First-principles data

r²SCAN+rVV10 run on bare (100)-oriented germanium surface with asymmetric dimers in a primitive (2×2) pattern, C atom (bonded to 2 H and 2 C; one of 2 alike) of intact adsorbed BuSH, coverage 0.78 per nm² finished: shortest bond length C-H = 1.09 Å, longest bond length C-H = 1.10 Å, shortest bond length C-C = 1.52 Å, longest bond length C-C = 1.53 Å, height above the adsorbate-free surface's top heavy atom = 2.7 Å
PBEsol run on BN in F-43m, Au migration by the interstitial mechanism, path: the lowest for long-range travel, charge -1 (remark: not checked against measurements) finished: lowest principal value of the saddle's elastic dipole less the ground state's orientation average (positive if it expands the crystal) = -10.5 eV, middle principal value of the saddle's elastic dipole less the ground state's orientation average (positive if it expands the crystal) = 4.8 eV, highest principal value of the saddle's elastic dipole less the ground state's orientation average (positive if it expands the crystal) = 24.4 eV
r2SCAN run on zinc-blende GeSi in F-43m, O on Ge's site, ordered model, charge -1, 1 unpaired electron, O relaxed off the site, like an interstitial beside a vacancy finished: on-site force constant of O (softest direction) = 2.4 eV/Å², on-site force constant of O (intermediate direction) = 4.8 eV/Å², on-site force constant of O (stiffest direction) = 37.9 eV/Å²
harmonic transition-state theory on RPBE//rev-vdW-DF2 run on SiH2I2* → SiHI2* + H* on the Si-terminated Mo3Si(110) surface with 3.0 CO/nm² preadsorbed, 1.35 nm² cell finished: log10 of the backward rate constant in s⁻¹ (300 °C, per site at unit coverages) = 12.6, log10 of the reaction probability per collision from the gas (300 °C, if the layer doesn't block it) = 0.0